First-principles data

[r2SCAN+D3(BJ)] trigonal Mo2TaS2Se4 [P3m1]: computed band gap = 0.00 eV
[PBEsol] hexagonal SrNiO3 (strontium nickelate) [P63mc]: formation energy from the elements = -1.78 eV per atom
[r2SCAN+D3(BJ)] monoclinic PtTaSe3Te [Cm], (100) in-plane biaxial strain of +1%: longest Ta–neighbour distance in the first coordination sphere = 3.131 Å, out-of-plane strain normal to (100) = -1.009 %
[PBEsol] tetragonal Zn2Ir2TiScMg2 [P-4m2]: lowest q = 0 optical phonon frequency ν_opt (minus sign if imaginary) = 57.72 1/cm